Crystal & Space group & Case & Theory & Remark & Defect formation enthalpy with the Fermi energy at midgap [eV] \\
\hline
monoclinic GaPSiSr₂ & P2₁/m & Vac_P center, growth conditions most conducive to defect formation & r2SCAN+rVV10 with HSE06 band edges & further charges may be stable & 0.13 \\
orthorhombic Al₄CO₄ & Cmc2₁ & N_C center, growth conditions most conducive to defect formation & r2SCAN with HSE06 band edges & further charges may be stable & 0.13 \\
wurtz-stannite Ag₂CdGeS₄ & - & Ge_Cd center, growth conditions most conducive to defect formation & r2SCAN with HSE06 band edges & further charges may be stable & 0.69 \\
zinc-blende GaAs & F-43m & F on As's site, in the growth that favours it most & r2SCAN with HSE06 band edges & - & 2.17 \\
tetragonal As₂O₅ & - & Si_As center, Wyckoff 4a, (x, y, z) = (0.72, 0.72, 0), μi fixed by the compound's decomposition products & r2SCAN with HSE06 band edges & further charges may be stable & 1.54 \\
tetragonal AlInSb₂ & P-4m2 & Vac_Sb center, growth conditions most conducive to defect formation & r2SCAN+rVV10 with HSE06 band edges & further charges may be stable & 2.60 \\
rhombohedral Ba₂C₆MgN₆O₆ & R-3 & Hᵢ center, growth conditions most conducive to defect formation & r2SCAN with HSE06 band edges & - & 1.12 \\
GaSb-I & - & Ga_Sb center, growth conditions most conducive to defect formation & r2SCAN+rVV10 with HSE06 band edges & further charges may be stable & 0.55 \\